ωB97X-D3(BJ) gives the gas-phase ligand exchange Ta((CH3)3CN)(N(CH3)2)3 + Al(CH3)3 → Ta((CH3)3CN)(N(CH3)2)2(CH3) + Al(N(CH3)2)(CH3)2 a new Ta–C bond length in the first product of 2.19 Å, a Mayer bond order (MBO) of the newly formed Ta–C bond in the first product of 1.05, a Hirshfeld partial charge on the Ta atom of the first product of 0.66 e, a length of the newly formed Al–N bond in the second product of 1.78 Å, an Al–N Mayer bond order in the second product (new bond) of 1.14 and a Hirshfeld atomic charge of Al in the second reaction product of 0.57 e.